DFT results

Q: What does r²SCAN give for an O atom (bonded to 1 In, 1 Ga and 2 Zn; 3.75 Å from the defect) at interstitial H (charge +1; as a hydroxyl; nearest metals Ga at 2.3 Å, Ga at 2.4 Å, Zn at 2.5 Å, Zn at 2.9 Å and Ga at 3.1 Å) in amorphous InGaZnO_x (In/Ga/Zn molar ratio 1/3/2) (remark: such values missed their lab check; a learned potential made the glass; includes a lasting rearrangement of the glass)?
A: The nuclear quadrupole coupling constant C_Q of ¹⁷O is 2.53 MHz and the electric field gradient asymmetry parameter is 0.62.

Task: estimate the PBEsol on HSE06 geometries result for a W dopant on a Ti site in tetragonal strontium titanate (charge +1, spin 1/2, about C1 symmetry, nucleus: Ti with 6 O at 1.88 to 2.03 Å, 3.95 Å from the atom with the most spin) (remark: some of the distortion may be the host's own).
Answer: Voronoi spin population of the atom 0.067 electrons

Task: estimate the RPBE result for Pt diffusion along the coincidence interface of Rh(111) with Al-terminated α-Al2O3(0001) (matched at 3:1 surface cells, rotated by 30°, Al2O3 strained by -2.2% and -2.2%) (remark: the same calculation in r2SCAN missed its lab check; an idealized interface; the cell's two interfaces act on each other across the thin layer).
Answer: excess energy of Pt on a substitutional site over the most favorable Pt configuration there 0.00 eV and energy of substitutional Pt paired with an Rh-site vacancy, relative to the lowest-energy Pt state there 0.85 eV

Task: estimate the optB88-vdW//rev-vdW-DF2 result for CH3OH adsorbed on Mo(321) precovered with 1.2 C6H6 per nm² (1.67 nm² cell) (remark: the same calculation in rev-vdW-DF2 missed its lab check on clean surfaces; the clean surface's cell may differ in width).
Answer: change in adsorption energy relative to the clean surface (positive = weaker binding) 0.02 eV

Q: What does HSE06 give for C_O + H near the interface of amorphous HfO2 on amorphous InGaZnO4 (1.0 angstroms inside the InGaZnO4 (amorphous) from interface 2) (remark: one site in one model; one charge is only metastable; the glass itself may hold the carrier; the passivant doesn't stay bonded at the defect; includes a wider rearrangement of the stack; an unsure charge correction; this method missed its lab check)?
A: The (+5/-1) charge transition level above the VBM of amorphous InGaZnO4 is 3.18 eV.

Q: What does HSE06-D3(BJ)//r2SCAN+rVV10 give for the reaction Hf* + 4 F* + 4 SiBr4(g) → Hf vacancy + HfBr4(g) + 4 SiFBr3(g) at a top Hf atom (originally bonded to 6 F; already out on the surface, 6.3 Å from its lattice site) on fluorinated monoclinic HfO2(-111), with 18.3 F per nm² (in a rebuilt form of the surface, 1.31 nm² cell) (remark: r2SCAN+rVV10 missed its lab check on which materials etch; the surface has many rebuilt forms, and lower ones may exist; the surface is metastable, as it has a lower form)?
A: The overall energy of reaction per atom etched is 1.26 eV.

Q: What does RPBE//rev-vdW-DF2 give for the reaction Si2Cl6* → 2 SiCl3* on Ni-terminated δ-Ni2Si(100) (axes b < a < c) precovered with 3.8 CO per nm² (1.05 nm² cell) (remark: the layer rearranges into a higher form than its reference, and a lower one may exist; DFT didn't follow the whole path; the reactant is unbound in this method, so this means little)?
A: The E_a from the adsorbed reactant is 2.61 eV.

Task: estimate the HSE06 result for a substitutional Fe dopant in cubic diamond (carbon) (charge +1, spin 1/2, about D2d symmetry, nucleus: C with 4 C at 1.54 to 1.55 Å, 2.96 Å from the atom with the most spin, mean of 12 alike).
Answer: ¹³C hyperfine tensor eigenvalue with the smallest absolute value 0.58 MHz, ¹³C hyperfine tensor eigenvalue with the second-largest absolute value -2.00 MHz, ¹³C hyperfine principal value A_zz (largest in magnitude) -2.45 MHz and core contribution to A_iso(¹³C) 0.22 MHz

Task: estimate the RPBE on r2SCAN geometries result for Mo on Al's site in Ta2AlC in P63/mmc (remark: not checked against measurements).
Answer: Mo impurity formation energy, referenced to bulk Mo and bulk Al 1.11 eV

Task: estimate the r²SCAN result for a Ga atom (bonded to 4 O; 3.51 Å from the defect) at interstitial H (charge +1; as a hydroxyl; nearest metals Ga at 2.3 Å, In at 2.7 Å, Ga at 3.1 Å, In at 3.3 Å and Ga at 3.3 Å) in indium gallium oxide (amorphous, 1 In per 2 Ga) (remark: not checked against measurements; a learned potential made the glass; without the cell's charged background, about 0.2 eV higher per unit of positive charge; with the core hole its sign may differ).
Answer: initial-state Ga 1s core-level shift (CLS) from the mean Ga binding energy in the defect-free film -0.14 eV and initial-state Ga 1s core-level shift (CLS) from the same atom's binding energy in the pristine structure 0.12 eV

Q: What does HSE06 give for Ag at an interstitial site in zeta-niobium pentoxide?
A: The closest silver–oxygen distance, charge state +5 is 1.92 Å, the closest silver–oxygen distance, charge state +4 is 1.95 Å, the closest silver–oxygen distance, charge state +3 is 1.97 Å, the closest silver–oxygen distance, charge state +2 is 2.05 Å and the closest silver–oxygen distance, charge state +1 is 2.09 Å.

Task: estimate the r2SCAN+rVV10//rev-vdW-DF2 result for detachment of CH2CHCHCH2 from surface-bound Ir(CH2CHCHCH2), with both CH2CHCHCH2 and Ir staying adsorbed, on Ir(100) (remark: this method puts whole depositions too far uphill).
Answer: energy change of the surface reaction, each species adsorbed on its own -0.01 eV

Q: What does HSE06 give for H interstitial close to the Ge(001)/HfO2 interface (0.1 Å into the Ge from interface 2, the lower (001) face of Ge against HfO2, bonded to 1 O at charge +1, bonded to 1 O at charge -1) (remark: one site in one model; its depth differs with its charge)?
A: The total spin magnetic moment (q = +1) is 0.00 Bohr magnetons, the d(H–O), shortest bond of the H atom, q = +1 is 0.960 Å and the IAO charge of the H atom, charge state +1 is 0.40 e.

Q: What does r²SCAN give for a nitrogen dangling bond with three Ga neighbours plus an added H atom, near the interface of Si3N4 grown on the polar faces of GaN (1.1 Å deep in GaN, interface 2, N-face (000-1) GaN/Si3N4) (remark: one site in one model; a lower structure may be missing; not checked against measurements)?
A: The binding energy of H referenced to interstitial H (4.9 Å into GaN), Fermi energy at the VBM of GaN, positive = bound is 1.69 eV, the dissociation energy to interstitial H 4.9 Å inside the GaN, Fermi level at the middle of the GaN band gap is 2.56 eV and the hydrogen binding energy (> 0 if bound) relative to the interstitial 4.9 Å within GaN, E_F at the CBM of GaN is 2.56 eV.

Q: What does HSE06 ΔSCF on r2SCAN+rVV10 geometries give for an O atom (in C2H5Cl2HfO2; bonded to H, C and Hf) of the adsorbed product of the step O-HfCl3* + glycol → O-HfCl2(OCH2CH2OH)* + HCl (earlier: HfCl4 binds at O-H and loses Cl as HCl) on α-cristobalite SiO2(101) surface with 4.9 single silanol groups per nm² (adsorption density 0.61 nm⁻²) (remark: not checked against measurements; the product may have lower forms)?
A: The core-level O 1s binding-energy shift (relative to O bonded to H and C in gaseous glycol, a mean over 2 such atoms) is 1.38 eV.

Q: What does PBEsol on rescaled r2SCAN geometries give for an added sulfur atom in amorphous Ru50Ta50 (in one cell, at the most stable site, with nearby atoms Ta 2.38, Ru 2.39, Ta 2.40, Ta 2.54, Ta 2.57, Ru 2.58, Ta 2.74, Ta 2.85 Å away, without zero-point energy) (remark: not checked against measurements; a learned potential made the glass)?
A: The solution energy E_s per dissolved atom at the energetically preferred site, from S2 gas (spin S = 1) is -2.45 eV.